Within r2SCAN+rVV10, the etch step (*N)2(*NH)Si(NH2) + FNO(g) → (*N)2(*NH)SiF + NH2(NO)(g) (FNO replacing NH2) on β-Si3N4(0001) with 6.0 NH2 and 6.0 NH per nm² (1.50 nm² cell) (remark: not checked against measurements) is found to have a pre-reaction adsorption energy, negative for a bound state of -0.43 eV, a net reaction energy including product desorption, relative to the separated reactants of -1.59 eV, a final-state energy before desorption, relative to the separated reactants of -2.14 eV and a desorption energy of the product molecule of 0.55 eV. Within binary-encounter-Bethe (BEB) theory on Hartree-Fock orbitals with an ωB97M-V threshold, gaseous NiMe (name: methylnickel) (remark: not checked against measurements; Hartree-Fock's electronic state may differ from DFT's) is found to have a σ_ion (total, electron impact, 10 eV) of 0.310 Å², a σ_ion (total, electron impact, 12 eV) of 0.756 Å², a σ_ion (total, electron impact, 15 eV) of 1.50 Å², a σ_ion (total, electron impact, 20 eV) of 2.83 Å², a σ_ion (total, electron impact, 30 eV) of 4.62 Å² and a σ_ion (total, electron impact, 50 eV) of 6.00 Å². gaseous Ge(NMe2)3 (name: tris(dimethylamido)germanium) was studied in binary-encounter-Bethe (BEB) theory on Hartree-Fock orbitals with an ωB97M-V threshold (remark: not checked against measurements), where its σ_ion (total, electron impact, 8 eV) equals 0.270 Å², its σ_ion (total, electron impact, 10 eV) equals 0.800 Å², its σ_ion (total, electron impact, 12 eV) equals 1.80 Å², its σ_ion (total, electron impact, 15 eV) equals 3.88 Å², its σ_ion (total, electron impact, 20 eV) equals 9.33 Å² and its σ_ion (total, electron impact, 30 eV) equals 17.8 Å². Within a mean-field microkinetic model on rev-vdW-DF2 (worse than guessing on published processes), thermal ALD of Ru on Ru(10-15) using Ru(Me-amd)2(CO)2 and H2 (doses: 10 Pa for 2 s then 100 Pa for 10 s, with 5 s purges, Me-amd: N,N'-dimethylacetamidinate) (remark: this model missed its lab check; every site acts as a step edge in the model; the precursor already loosens a ligand as it lands; the model has no sink for the precursor's carbon, so any that stays limits growth; by-products leave only because the model's crowding weakens their binding; self-limited growth, with solid C favoured) is found to have a net growth per cycle of ruthenium at a deposition temperature of 200 °C of 1.9 atoms/nm², a net growth per cycle of ruthenium at a deposition temperature of 300 °C of 2.5 atoms/nm² and a net growth per cycle of ruthenium at a deposition temperature of 400 °C of 1.6 atoms/nm². An O atom (neighbours Zn at 1.93 Å (which has 4 O), Zn at 1.94 Å (4 O), In at 2.08 Å (5 O), In at 2.37 Å (6 O)) in amorphous indium gallium zinc oxide with an atomic ratio of In:Ga:Zn = 4:1:1 (defect-free, melt-quenched sample 1) was studied in r2SCAN ΔSCF (remark: not checked against measurements; a learned potential made the glass), where its O 1s core-level shift (CLS) from the mean O binding energy in the pristine film equals 0.18 eV. the Al adatom on Al-terminated D023 Al3Zr(001) (unreconstructed surface, lowest-energy termination) was studied in r2SCAN meta-GGA (remark: not checked against measurements; this ideal face wouldn't be stable in equilibrium), where its effective formation energy at 300 °C relative to the stoichiometric bulk crystal equals 0.14 eV. Cu(111) with adsorbed N2 was studied in RPBE//rev-vdW-DF2 (remark: the same calculation in rev-vdW-DF2 missed its lab check), where its E_ad (negative = bound) equals 0.06 eV and its E_f (vs. NH3(g), H2(g)) equals 1.67 eV. Ge-Te bond breaking by HBr(aq) in GeTe modeled as a GeH2(OH)-TeGeH3 cluster (with 3 extra waters treated explicitly, 1 mol L⁻¹ preassembled etchant, direct pathway involving no adduct) was studied in ωB97M-V/C-PCM//B3LYP-D4 (remark: this method missed its lab check; the vibrations don't confirm a saddle), where its Gibbs free energy of activation ΔG‡ at 25 °C for the greatest climb from the reactants or any previously reached minimum equals 70.7 kJ/mol and its lg(k/s⁻¹) per bond from Eyring theory at 25 °C and c(preassociated etchant) = 1 mol/L equals 0.4. Within ωB97M-V//ωB97X-D3(BJ), the reaction GeBr3I⁺(g) → GeBr2I⁺(g) + Br(g) (remark: not checked against measurements) is found to have a dissociation energy (T = 0 K) of 1.16 eV. Within transition-state theory on optB88-vdW//r2SCAN+rVV10, the reaction O-[C3H9Si]* + MoOCl4 → O-MoOCl3* + [C3H9Si]Cl at a full inhibitor layer of (dimethylamino)trimethylsilane (bound by SiMe3(NMe2) + H* → SiC3H9* + C2H7N; 2.8 per nm²), less one molecule per cell, on amorphous SiO2 with 4.1 OH/nm² (A = 1.45 nm², P = 10 Pa) (remark: not checked against measurements; from a constrained structure, not a true saddle; one patch of a glass that a learned potential made; the slab has a lower form; with estimated vibrations) is found to have a log10 of the net rate per site in s⁻¹ at 250 °C, ignoring competing reactions of -12.1, a log10 of the net rate per site in s⁻¹ at 400 °C, ignoring competing reactions of -9.5 and a log10 of the net rate per site in s⁻¹ at 550 °C, ignoring competing reactions of -7.8. the reaction Al(CH3)3* → Al(CH3)2* + CH3* on Al/Ni-terminated NiAl(110) precovered with 1.8 (Cp) per nm² (A = 1.64 nm²) was studied in harmonic transition-state theory on rev-vdW-DF2 (remark: this method missed its lab check on clean surfaces' barriers; may be too fast, as any rise to the separated fragments isn't counted), where its base-10 logarithm of the forward reaction rate constant in s⁻¹ at 200 °C equals 10.1, its base-10 logarithm of the forward reaction rate constant in s⁻¹ at 300 °C equals 10.5, its base-10 logarithm of the forward reaction rate constant in s⁻¹ at 400 °C equals 10.7 and its decadic logarithm of the reactive sticking coefficient at 300 °C in the absence of blocking by the layer equals -0.1. single-layer GaSe covered by an antiparallel SnS2 monolayer in the AbbA BaC arrangement (stacking notation starts at the bottom, capitals mark anions, common in-plane lattice imposed on the layers) was studied in rev-vdW-DF2 (remark: not checked against measurements), where its potential step ΔV (upper minus lower vacuum) equals -142.4 mV, its interlayer shear frequency ω_S in the rigid-layer model equals 16.0 1/cm and its layer-breathing phonon frequency with the layers treated as rigid equals 29.8 1/cm. The Zr_Cd defect in wurtzite CdSe (at the chemical-potential limit giving the lowest formation energy, Δμ(Zr) = -1.84 eV, Δμ(Cd) = 0 eV (elemental references)) was studied in r2SCAN+rVV10 with HSE06 band edges + a polaron self-interaction correction (remark: not checked against measurements), where its energy of formation for net charge +1 with the electron chemical potential at the VBM equals 0.21 eV. the gas-phase dissociation SnMe3(OSiMe3) → SnMe2(OSiMe3) + CH3 was studied in r2SCAN-D4//ωB97X-D3(BJ) (remark: not checked against measurements), where its bond dissociation energy D_0 equals 2.65 eV. w-ZnO:Ca with Ca at 8.33% of cation sites ((0001) growth plane, -1% biaxial strain, disorder represented by a single quasi-random Zn44Ca4O48 supercell) was studied in DFT-LDA (remark: not checked against measurements), where its unit-cell parameter a equals 3.198 Å and its cell parameter c equals 5.226 Å. Within ωB97M-V//ωB97X-D3(BJ), the gas-phase electron-impact dissociative ionization e + SnH2Br2 → SnH2Br⁺ + Br + 2e (remark: not checked against measurements) is found to have a thermochemical threshold E_th(0 K) of 10.95 eV.